Simulation summary

Task: estimate the r2SCAN result for Sr5Ag4In [P4/mmm].
Answer: electrons per atom (filled shells, Ag 4d) 9.9, band centre from the Fermi level (filled shells, Ag 4d) -4.87 eV, electrons per atom (filled shells, In 5s) 1.7, band centre from the Fermi level (filled shells, In 5s) -5.10 eV, electrons per atom (filled shells, In 5p) 2.9 and band centre from the Fermi level (filled shells, In 5p) -1.09 eV

Task: estimate the r2SCAN result for Sc3FeIn3Ge2 [P-62m].
Answer: mean Bader charge (Sc) 1.49 e, mean Bader charge (Fe) -0.75 e, mean Bader charge (In) -0.21 e and mean Bader charge (Ge) -1.55 e